ωB97X-D3(BJ) predicts that gaseous B(SiH3)2 (name: bis(silyl)boron) has a center-to-ligand B-Si separation of 1.965 Å and a silicon–boron–silicon angle of 179 °.